Computed values

Task: estimate the EAM (force field) result for CoAgCu3 [Imm2] (remark: doubtful: it relaxed to a cell whose proportions differ from the given one's by over 8%).
Answer: lowest optical phonon at the zone centre (negative if imaginary) 86.73 cm⁻¹

Task: estimate the PET-OMat-S (machine-learned potential) result for a neutral vacancy on the lanthanum sublattice (V_La) in LaNi2Si [R-3m] (32-atom cell, chemical potentials of the pure elements).
Answer: defect formation energy 3.31 eV

Q: What does r2SCAN give for indium on the tin site (In_Sn) in a sheet of SnO (with 5.56% indium) (remark: doubtful: the average over energy may be far from the value at the Fermi level itself, and can even change the other way)?
A: The density of states within about 0.4 eV of the Fermi level is 0.082 states/eV per atom.

Q: What does HSE06 give for tin on the gallium site (Sn_Ga) in a sheet of GaSe (site fraction 1/18)?
A: The electron affinity is 3.90 eV.

Task: estimate the PBE+D3(BJ) result for an isolated sheet of HfSn3S8 [C2/m] (2 monolayers).
Answer: electron affinity 5.76 eV

Q: What does PBE give for the (001) FeSi-type RuSi surface [P213] (9.5 Å slab)?
A: The mean distance to the nearest neighbour is 2.416 Å, the distance between the film's outermost nuclei is 7.821 Å and the shortest distance between two atoms is 2.391 Å.

Task: estimate the WC result for ordered Ta0.5Nb0.5Co3 [Fm-3m].
Answer: density of states within about 0.4 eV of the Fermi level 1.077 states/eV per atom

Q: What does MACE-MPA-0 (machine-learned potential) give for Hf2S [P63/mmc]?
A: The energy of formation is -1.04 eV per atom.